First-principles data

Within rev-vdW-DF2, SiHI3 adsorbed on Si-terminated tetragonal MoSi2(112) (remark: a pose with a barely broken bond is lower; some starts fell apart, so it may be short-lived) is found to have a max. I-Si bond length (adsorbate) of 2.49 Å and an internal Si-H bond length of the adsorbate of 1.49 Å.

Within DD-PBE0 on HSE06 geometries, F_O-Cu_Zn in wurtzite zinc oxide (P63mc) (charge +1, spin 1/2, about Cs symmetry, nucleus: Zn with 4 O at 1.96 to 2.01 Å, 3.15 Å from the atom with the most spin, mean of 2 alike) is found to have a ⁶⁷Zn quadrupolar coupling constant CQ of 7.67 MHz and a spin-up minus spin-down electron count in the atom's Voronoi cell of 0.004 electrons.

Within CCSD(T)//ωB97X-D3(BJ), TiFCl⁻ formation by electron attachment to gas-phase TiF2Cl with loss of a neutral fluorine atom (remark: not checked against measurements; a ground state's spin is unsure) is found to have a thermodynamic energy threshold E_thr at 0 K of 5.15 eV.

Within CCSD(T)//ωB97X-D3(BJ), dissociative electron attachment to gas-phase AlCl(NCO) producing AlCl⁻ and NCO (remark: not checked against measurements) is found to have a thermodynamic energy threshold E_thr at 0 K of 2.99 eV.

AlMe2Cl adsorbed on fluorinated α-Al2O3(0001), with 5.1 terminal F and 5.1 bridging F per nm² (coverage 0.73 per nm², intact) was studied in HSE06-D3//r2SCAN+rVV10 (remark: not checked against measurements), where its binding energy relative to ½ (Me2AlCl)2 in the gas phase (negative = more stable than the free molecule) equals -1.08 eV.

Within HSE06-D3(BJ)//r2SCAN+rVV10, the reaction GaCl3(g) + H* → GaCl2* + HCl(g) (exchange with a surface group; the two bonds swap partners) at a surface Ge atom next to Si on Si(001)-(2×1)-H surface (lateral cell area of 2.36 nm²) (remark: not checked against measurements) is found to have an activation energy from the adsorbed state of 1.09 eV, a relative energy of the transition state (zero = separated reactants) of 0.26 eV, a reverse activation energy from the adsorbed products of 0.82 eV and an overall energy barrier including desorption (largest rise from any state to a later one) of 1.09 eV.

Within PBEsol, the band of the Si-H stretch of SiH3 bonded to Si (the lower in wavenumber of 2 such; one mode per cell) at the reacting site after the step Si2H6(g) → Si2H5* + H* (at the two atoms of one dimer (bare Si and bare C)) on clean Si(001)-2×1 (2.4 nm² cell) (remark: not checked against measurements; the product may have lower forms) is found to have an out-of-plane IR intensity per cell of 34 km/mol.

the gas-phase reaction [AgEt]2 → 2 AgEt was studied in a collision-limit estimate on PBE0-D3(BJ) (remark: not checked against measurements), where its log10(k∞,max/s⁻¹) at 200 °C equals 9.5, its log10(k∞,max/s⁻¹) at 300 °C equals 10.9 and its log10(k∞,max/s⁻¹) at 400 °C equals 11.9.

Rh self-diffusion in bulk Rh was studied in RPBE (remark: the same calculation in r2SCAN missed its lab check), where its V_Rh formation energy equals 1.69 eV and its E^f_SIA (Rh) equals 6.00 eV.

Within r2SCAN+rVV10//rev-vdW-DF2, CH2CH* → C2H2* + H* on Mo(110) (remark: the same calculation in rev-vdW-DF2 missed its lab check; the saddle is mainly another motion than the bond's breaking) is found to have an activation energy (Ea) relative to the adsorbed reactant state of 0.03 eV.

An O atom (of a hydroxyl; neighbours Zn at 2.09 Å (which has 4 O), In at 2.19 Å (6 O), In at 2.20 Å (6 O); H at 0.998 Å; 1.0 Å from the defect) at interstitial H (charge +1; as a hydroxyl; nearest metals In at 2.6 Å, Zn at 2.7 Å, In at 2.7 Å, In at 2.7 Å and In at 2.8 Å) in amorphous In-Ga-Zn-O (In:Ga:Zn = 2:1:2) (1 eV line broadening, absolute energy scale set by the measured peak of ZnO) was studied in r2SCAN with half a core hole (remark: not checked against measurements; a learned potential made the glass), where its absolute height of the 1st of 2 peaks in the oxygen K-edge absorption spectrum equals 0.61 Mb and its O K-edge absorption cross section at the 2nd of 2 peaks equals 1.71 Mb.

Within PBEsol on HSE06 geometries, Al_C in carbon (C) (Fd-3m) (charge 0, spin 1/2, about C3v symmetry, nucleus: Al with 4 C at 1.77 to 1.84 Å, part of the defect, 1.84 Å from the atom with the most spin) (remark: the isotropic part lacks core polarization) is found to have a ²⁷Al Fermi contact coupling A_iso of -8.97 MHz and a ²⁷Al anisotropic hyperfine constant b (A∥ = a + 2b) of 18.2 MHz.

The reaction Si-O + H2 → Si-H + H-O of one molecule with one Si-O bond in low-k organosilicate glass (SiCOH) with a 2:3 CH3:Si ratio (Si27C18O45H54 supercell) (one bond selected for low ETS, r = 1.63 Å, θ(Si–O–Si) = 134°, nearest neighbors of attacked Si: 3 O and 1 C, of leaving O: 2 Si) was studied in r2SCAN+rVV10 (remark: the glass is a bond-switching model), where its ZPVE contribution to the reactant-complex energy (w.r.t. the infinitely separated molecule and glass) equals 0.06 eV, its transition-state ΔZPE with respect to the free molecule and the bare glass equals 0.12 eV and its ZPE correction to the reaction energy (from the gas-phase molecule and pristine glass) equals 0.24 eV.

a near-interfacial V_Si center in a HfO2-on-Si(001) stack (0.3 Å into the Si from interface 1, the upper (001) face of Si against HfO2, at a site bonded to 2 O + 2 Si) was studied in HSE06 (remark: one site in one model), where its M_tot (spin) for charge state -1 equals 1 μ_B, its d_min(O-Si) across the vacancy, q = -1 equals 1.66 Å and its Hirshfeld spin on the main spin-bearing atom, Si, q = -1 equals 0.52 μ_B.

Within CCSD(T)//ωB97X-D3(BJ), the gas-phase ligand exchange Ga(CH3)3 + SiH2I2 → Ga(CH3)2I + SiH2ICH3 (remark: not checked against measurements) is found to have a heat of reaction ΔH at 298 K of -86.4 kJ mol⁻¹.

Within r2SCAN, Al-terminated C2/m CuAl(001) with one adsorbed O atom per cell (cut with its top layer 0.22 Å above the next (Al) layer, termination variant 1, 146 Å² surface cell, cell with β = 125°) (remark: the bare face reconstructs in this cell) is found to have an avg. Al-O bond length, deposit–substrate of 1.84 Å.